- tetragonal lanthanum nickel silver arsenide (La2Ni3AgAs4) (P-4m2): r2SCAN meta-GGA unscreened free-electron (Drude) plasma energy 3.19 eV, smallest principal value of unscreened ħω_p 2.63 eV, energy of the lowest plasmon mode 15.79 eV, solar absorptance of an opaque sample 49 %, T_vis of a 10 nm film 28 %, width of the energy range where the principal components of Re ε differ in sign 0.00 eV
- Rh6IrGa (P4/mmm): r2SCAN meta-GGA unscreened free-electron (Drude) plasma energy 5.26 eV, smallest principal value of unscreened ħω_p 3.85 eV, plasmonic quality factor −ε1/ε2 at 633 nm 0.79, solar absorptance of an opaque sample 23 %, T_vis of a 10 nm film 11 %, width of the energy range where the principal components of Re ε differ in sign 0.00 eV
- hexagonal titanium tin sulfide (Ti5Sn3S) (P63/mcm): r2SCAN meta-GGA unscreened free-electron (Drude) plasma energy 2.34 eV, smallest principal value of unscreened ħω_p 1.99 eV, energy of the lowest plasmon mode 17.37 eV, solar absorptance of an opaque sample 48 %, T_vis of a 10 nm film 28 %, width of the energy range where the principal components of Re ε differ in sign 0.00 eV
- monoclinic intermetallic Zr3Cu2Al4 (C2/m): r2SCAN meta-GGA unscreened free-electron (Drude) plasma energy 3.43 eV, smallest principal value of unscreened ħω_p 2.63 eV, energy of the lowest plasmon mode 15.96 eV, solar absorptance of an opaque sample 49 %, T_vis of a 10 nm film 29 %, width of the energy range where the principal components of Re ε differ in sign 0.00 eV
- Pd5Zn (Cmmm): r2SCAN meta-GGA unscreened free-electron (Drude) plasma energy 5.21 eV, smallest principal value of unscreened ħω_p 4.57 eV, plasmonic quality factor −ε1/ε2 at 633 nm 0.74, solar absorptance of an opaque sample 29 %, T_vis of a 10 nm film 24 %, width of the energy range where the principal components of Re ε differ in sign 0.00 eV
- CaYPd2In4 (Amm2): r2SCAN meta-GGA unscreened free-electron (Drude) plasma energy 4.23 eV, smallest principal value of unscreened ħω_p 3.98 eV, energy of the lowest plasmon mode 12.00 eV, plasmonic quality factor −ε1/ε2 at 633 nm 0.20, solar absorptance of an opaque sample 41 %, T_vis of a 10 nm film 26 %
- tetragonal intermetallic LaNi2GaSn (P4/nmm): r2SCAN meta-GGA unscreened free-electron (Drude) plasma energy 4.22 eV, smallest principal value of unscreened ħω_p 3.68 eV, energy of the lowest plasmon mode 13.60 eV, plasmonic quality factor −ε1/ε2 at 633 nm 0.33, solar absorptance of an opaque sample 42 %, T_vis of a 10 nm film 38 %
- rhombohedral intermetallic Sr4Ag2In (R-3m): r2SCAN meta-GGA unscreened free-electron (Drude) plasma energy 2.64 eV, energy of the lowest plasmon mode 7.10 eV, plasmonic quality factor −ε1/ε2 at 633 nm 1.3, solar absorptance of an opaque sample 38 %, T_vis of a 10 nm film 55 %, width of the energy range where the principal components of Re ε differ in sign 0.00 eV
- tetragonal intermetallic SrNi4In6 (I-42m): r2SCAN meta-GGA unscreened free-electron (Drude) plasma energy 1.96 eV, smallest principal value of unscreened ħω_p 1.85 eV, energy of the lowest plasmon mode 11.91 eV, solar absorptance of an opaque sample 43 %, T_vis of a 10 nm film 17 %, width of the energy range where the principal components of Re ε differ in sign 0.00 eV
- monoclinic silver platinum telluride (AgPtTe4) (P2/m): r²SCAN+rVV10 unscreened free-electron (Drude) plasma energy 4.09 eV, smallest principal value of unscreened ħω_p 3.31 eV, energy of the lowest plasmon mode 17.56 eV, plasmonic quality factor −ε1/ε2 at 633 nm 0.37, solar absorptance of an opaque sample 33 %, T_vis of a 10 nm film 19 %
- hexagonal intermetallic CaPtGa (P63/mmc): r2SCAN meta-GGA unscreened free-electron (Drude) plasma energy 6.34 eV, smallest principal value of unscreened ħω_p 5.16 eV, energy of the lowest plasmon mode 11.49 eV, plasmonic quality factor −ε1/ε2 at 633 nm 0.78, solar absorptance of an opaque sample 33 %, T_vis of a 10 nm film 43 %
- hexagonal ordered Mg0.5Zn1.5Cu (P63/mmc): r2SCAN meta-GGA unscreened free-electron (Drude) plasma energy 7.77 eV, smallest principal value of unscreened ħω_p 6.70 eV, energy of the lowest plasmon mode 12.55 eV, plasmonic quality factor −ε1/ε2 at 633 nm 0.91, solar absorptance of an opaque sample 23 %, T_vis of a 10 nm film 19 %
- orthorhombic intermetallic Pr2Zn5Sn (Cmcm): r2SCAN meta-GGA unscreened free-electron (Drude) plasma energy 2.93 eV, smallest principal value of unscreened ħω_p 1.98 eV, energy of the lowest plasmon mode 13.14 eV, plasmonic quality factor −ε1/ε2 at 633 nm 0.03, solar absorptance of an opaque sample 44 %, T_vis of a 10 nm film 25 %
- hexagonal intermetallic La5InAl5 (P-6m2): r2SCAN meta-GGA unscreened free-electron (Drude) plasma energy 2.11 eV, smallest principal value of unscreened ħω_p 2.03 eV, energy of the lowest plasmon mode 12.06 eV, plasmonic quality factor −ε1/ε2 at 633 nm 0.10, solar absorptance of an opaque sample 40 %, T_vis of a 10 nm film 19 %
- L12 Ga3Sc (Pm-3m): r2SCAN meta-GGA unscreened free-electron (Drude) plasma energy 7.04 eV, energy of the lowest plasmon mode 14.62 eV, plasmonic quality factor −ε1/ε2 at 633 nm 0.19, solar absorptance of an opaque sample 31 %, T_vis of a 10 nm film 10 %, average interband ε₂ between 800 and 2500 nm 23
- cubic magnesium gold germanide (MgAuGe) (F-43m): r2SCAN meta-GGA unscreened free-electron (Drude) plasma energy 6.53 eV, energy of the lowest plasmon mode 2.29 eV, transparency bandwidth above the plasmon resonance 0.00 eV, plasmonic quality factor −ε1/ε2 at 633 nm 1.2, solar absorptance of an opaque sample 38 %, T_vis of a 10 nm film 64 %